DFT results

amorphous InZnO_x (In/Zn = 1/3), Zn atom (bonded to 5 O; 3.88 Å from the defect) at an O vacancy holding one H (charge +1; as H on metal; the missing O was bonded to 1 In and 3 Zn; nearest metals In at 1.9 Å, Zn at 2.0 Å, Zn at 2.0 Å, Zn at 2.3 Å and Zn at 3.4 Å) / HSE06 on r2SCAN geometries (remark: such values missed their lab check; a learned potential made the glass; includes a lasting rearrangement of the glass) / ⁶⁷Zn NMR quadrupolar coupling parameter C_Q: -23.0 MHz
low-density non-crystalline InGaZnO₄ (mass density 5.24 g/cm³), Zn atom (bonded to 5 O; to 4 O without the defect; 2.89 Å from the defect) at interstitial H (charge +1; as a hydroxyl; nearest metals Ga at 2.5 Å, Zn at 2.5 Å, Zn at 2.9 Å, In at 3.1 Å and In at 3.4 Å) / LAK on r2SCAN geometries (remark: such values missed their lab check; a learned potential made the glass) / ⁶⁷Zn NMR quadrupolar coupling parameter C_Q: 18.1 MHz
amorphous In-Ga-Zn oxide (In:Ga:Zn = 1:1:2), Zn atom (bonded to 4 O at 1.88 to 1.99 Å), defect-free, quenched sample 6 / r2SCAN meta-GGA (remark: such values missed their lab check; a learned potential made the glass; the sign means little, as η is near 1) / ⁶⁷Zn NMR quadrupolar coupling parameter C_Q: -19.4 MHz / EFG tensor asymmetry: 0.94
amorphous In-Ga-Zn oxide (In:Ga:Zn = 1:3:2), Zn atom (bonded to 4 O; 2.46 Å from the defect) at interstitial H (charge +1; as a hydroxyl; nearest metals Zn at 2.5 Å, In at 2.5 Å, Ga at 2.5 Å, Zn at 2.6 Å and In at 2.7 Å) / r2SCAN meta-GGA (remark: such values missed their lab check; a learned potential made the glass) / ⁶⁷Zn NMR quadrupolar coupling parameter C_Q: 48.1 MHz / EFG tensor asymmetry: 0.05
amorphous GaZnO_x (Ga/Zn = 1/5), Zn atom (bonded to 4 O; 3.12 Å from the defect) at interstitial H (charge +1; as a hydroxyl; nearest metals Zn at 2.4 Å, Zn at 2.6 Å, Zn at 2.6 Å, Zn at 3.0 Å and Ga at 3.0 Å) / LAK on r2SCAN geometries (remark: such values missed their lab check; a learned potential made the glass) / ⁶⁷Zn NMR quadrupolar coupling parameter C_Q: 22.3 MHz
amorphous multicomponent oxide with In, Ga and Zn cations in a mole ratio of 3:2:1, Zn atom (bonded to 4 O; 3.73 Å from the defect) at an O vacancy (charge 0; the missing O was bonded to 2 In, 1 Ga and 1 Zn; nearest metals Zn at 1.7 Å, Ga at 1.7 Å, In at 2.6 Å, In at 3.0 Å and In at 3.7 Å) / HSE06 on r2SCAN geometries (remark: such values missed their lab check; a learned potential made the glass) / ⁶⁷Zn NMR quadrupolar coupling parameter C_Q: 35.5 MHz
amorphous multicomponent oxide with In, Ga and Zn cations in a mole ratio of 4:2:3, Zn atom (bonded to 6 O; to 5 O without the defect; 3.64 Å from the defect) at an O vacancy (charge +2; the missing O was bonded to 2 In, 1 Ga and 1 Zn; nearest metals Ga at 2.0 Å, In at 2.1 Å, In at 2.5 Å, Zn at 2.6 Å and Zn at 3.2 Å) / r2SCAN meta-GGA (remark: such values missed their lab check; a learned potential made the glass; the sign means little, as η is near 1) / ⁶⁷Zn NMR quadrupolar coupling parameter C_Q: -10.6 MHz / EFG tensor asymmetry: 0.94
amorphous multicomponent oxide with In, Ga and Zn cations in a mole ratio of 5:1:3, Zn atom (bonded to 5 O; 3.80 Å from the defect) at an O vacancy (charge 0; the missing O was bonded to 3 In and 1 Ga; nearest metals In at 2.0 Å, In at 2.1 Å, In at 2.3 Å, Ga at 2.6 Å and In at 3.5 Å) / HSE06 on r2SCAN geometries (remark: such values missed their lab check; a learned potential made the glass; it may ionize in a larger cell) / ⁶⁷Zn NMR quadrupolar coupling parameter C_Q: -8.4 MHz
amorphous In-Ga-Zn oxide (In:Ga:Zn = 3:1:2), Zn atom (bonded to 5 O; 2.45 Å from the defect) at interstitial H (charge -1; as H on metal; nearest metals In at 1.7 Å, Zn at 2.4 Å, Zn at 2.4 Å, Zn at 2.5 Å and In at 2.8 Å) / r2SCAN meta-GGA (remark: such values missed their lab check; a learned potential made the glass; usually not the lowest form at this charge) / ⁶⁷Zn NMR quadrupolar coupling parameter C_Q: 27.2 MHz / EFG tensor asymmetry: 0.73
amorphous multicomponent oxide with In, Ga and Zn cations in a mole ratio of 2:1:2, Zn atom (with a share of the trapped electrons; neighbours O at 1.94, 2.00 and 2.04 Å; nearest metal Zn at 2.46 Å; 4.22 Å from the defect) at interstitial H (charge -1; as a hydroxyl; nearest metals Ga at 2.4 Å, Zn at 2.4 Å, Zn at 2.6 Å, Zn at 2.7 Å and Zn at 2.9 Å) / HSE06 on r2SCAN geometries (remark: such values missed their lab check; a learned potential made the glass; metals trap two of the electrons, and in HSE06 such forms are almost never as stable as charge +1; includes a lasting rearrangement of the glass) / ⁶⁷Zn NMR quadrupolar coupling parameter C_Q: -15.3 MHz / EFG tensor asymmetry: 0.72
amorphous multicomponent oxide with In, Ga and Zn cations in a mole ratio of 2:1:1, Zn atom (bonded to 3 O; 2.55 Å from the defect) at interstitial H (charge -1; as a hydroxyl; nearest metals Ga at 2.4 Å, Zn at 2.5 Å, In at 2.6 Å, Zn at 2.7 Å and Ga at 3.1 Å) / HSE06 on r2SCAN geometries (remark: such values missed their lab check; a learned potential made the glass; metals trap two of the electrons, and in HSE06 such forms are almost never as stable as charge +1; includes a lasting rearrangement of the glass) / ⁶⁷Zn NMR quadrupolar coupling parameter C_Q: 33.2 MHz
amorphous Ga-Zn oxide (Ga:Zn = 2:1), Zn atom (bonded to 3 O; 3.57 Å from the defect) at interstitial H (charge +1; as a hydroxyl; nearest metals Ga at 2.4 Å, Ga at 2.5 Å, Zn at 2.8 Å, Zn at 2.9 Å and Zn at 3.3 Å) / LAK on r2SCAN geometries (remark: such values missed their lab check; a learned potential made the glass; includes a lasting rearrangement of the glass) / ⁶⁷Zn NMR quadrupolar coupling parameter C_Q: 59.7 MHz
amorphous multicomponent oxide with In, Ga and Zn cations in a mole ratio of 1:1:4, Zn atom (bonded to 3 O and 1 H; to 4 O without the defect; 1.75 Å from the defect) at interstitial H (charge -1; as H on metal; nearest metals Zn at 1.7 Å, Zn at 1.8 Å, Zn at 2.2 Å, Zn at 2.7 Å and Zn at 2.9 Å) / r2SCAN meta-GGA (remark: such values missed their lab check; a learned potential made the glass; usually not the lowest form at this charge) / ⁶⁷Zn NMR quadrupolar coupling parameter C_Q: 12.5 MHz / EFG tensor asymmetry: 0.66
amorphous multicomponent oxide with In, Ga and Zn cations in a mole ratio of 2:1:3, Zn atom (bonded to 4 O; 2.45 Å from the defect) at an O vacancy (charge 0; the missing O was bonded to 2 In and 2 Zn; nearest metals Zn at 1.6 Å, In at 1.7 Å, In at 2.4 Å, Zn at 2.4 Å and Zn at 3.7 Å) / HSE06 on r2SCAN geometries (remark: such values missed their lab check; a learned potential made the glass) / ⁶⁷Zn NMR quadrupolar coupling parameter C_Q: 25.1 MHz
amorphous GaZnO_x (Ga/Zn = 1/2), Zn atom (bonded to 4 O; 3.83 Å from the defect) at an O vacancy (charge 0; the missing O was bonded to 2 Ga and 1 Zn; nearest metals Ga at 1.5 Å, Ga at 1.6 Å, Zn at 2.0 Å, Zn at 2.7 Å and Zn at 3.6 Å) / HSE06 on r2SCAN geometries (remark: such values missed their lab check; a learned potential made the glass) / ⁶⁷Zn NMR quadrupolar coupling parameter C_Q: -23.8 MHz
amorphous multicomponent oxide with In, Ga and Zn cations in a mole ratio of 1:2:1, Zn atom (bonded to 4 O at 1.92 to 2.04 Å), defect-free, quenched sample 3 / LAK on r2SCAN geometries (remark: such values missed their lab check; a learned potential made the glass) / ⁶⁷Zn NMR quadrupolar coupling parameter C_Q: 16.2 MHz
amorphous InZnO_x (In/Zn = 1/1), Zn atom (bonded to 4 O at 1.90 to 2.00 Å), defect-free, quenched sample 4 / HSE06 on r2SCAN geometries (remark: such values missed their lab check; a learned potential made the glass) / ⁶⁷Zn NMR quadrupolar coupling parameter C_Q: -14.0 MHz
amorphous multicomponent oxide with In, Ga and Zn cations in a mole ratio of 3:1:1, Zn atom (bonded to 5 O; 3.15 Å from the defect) at an O vacancy (charge 0; the missing O was bonded to 2 In and 2 Zn; nearest metals In at 1.8 Å, Zn at 2.0 Å, Zn at 2.1 Å, In at 2.4 Å and Zn at 3.2 Å) / r2SCAN meta-GGA (remark: such values missed their lab check; a learned potential made the glass) / ⁶⁷Zn NMR quadrupolar coupling parameter C_Q: -25.2 MHz / EFG tensor asymmetry: 0.41
amorphous InZnO_x (In/Zn = 1/2), Zn atom (bonded to 4 O; 3.19 Å from the defect) at interstitial H (charge +1; as a hydroxyl; nearest metals Zn at 2.5 Å, In at 2.5 Å, In at 2.7 Å, In at 2.7 Å and In at 2.8 Å) / HSE06 on r2SCAN geometries (remark: such values missed their lab check; a learned potential made the glass) / ⁶⁷Zn NMR quadrupolar coupling parameter C_Q: 36.3 MHz
amorphous Ga-Zn oxide (Ga:Zn = 1:1), Zn atom (bonded to 4 O; 3.00 Å from the defect) at interstitial H (charge -1; as H on metal; nearest metals Zn at 1.6 Å, Ga at 2.6 Å, Zn at 2.6 Å, Zn at 3.0 Å and Ga at 3.1 Å) / LAK on r2SCAN geometries (remark: such values missed their lab check; a learned potential made the glass; usually not the lowest form at this charge; the sign means little, as η is near 1) / ⁶⁷Zn NMR quadrupolar coupling parameter C_Q: 15.5 MHz
amorphous In-Zn oxide (In:Zn = 5:1), Zn atom (bonded to 5 O; 3.68 Å from the defect) at an O vacancy (charge 0; the missing O was bonded to 4 In; nearest metals In at 1.8 Å, In at 2.0 Å, In at 2.8 Å, In at 2.8 Å and In at 3.7 Å) / r2SCAN meta-GGA (remark: such values missed their lab check; a learned potential made the glass; the structure isn't a minimum in HSE06; it may ionize in a larger cell; includes a lasting rearrangement of the glass) / ⁶⁷Zn NMR quadrupolar coupling parameter C_Q: -27.4 MHz / EFG tensor asymmetry: 0.71
amorphous InZnO_x (In/Zn = 1/5), Zn atom (bonded to 4 O; 3.52 Å from the defect) at an O vacancy holding one H (charge +1; as H on metal; the missing O was bonded to 4 Zn; nearest metals Zn at 1.8 Å, Zn at 1.8 Å, Zn at 2.4 Å, Zn at 2.9 Å and Zn at 3.1 Å) / LAK on r2SCAN geometries (remark: such values missed their lab check; a learned potential made the glass) / ⁶⁷Zn NMR quadrupolar coupling parameter C_Q: -14.1 MHz
amorphous multicomponent oxide with In, Ga and Zn cations in a mole ratio of 4:1:1, Zn atom (bonded to 5 O; 3.89 Å from the defect) at interstitial H (charge -1; as H on metal; nearest metals Zn at 1.7 Å, Ga at 1.7 Å, Zn at 2.3 Å, Zn at 2.7 Å and Ga at 3.1 Å) / HSE06 on r2SCAN geometries (remark: such values missed their lab check; a learned potential made the glass; usually not the lowest form at this charge) / ⁶⁷Zn NMR quadrupolar coupling parameter C_Q: -22.7 MHz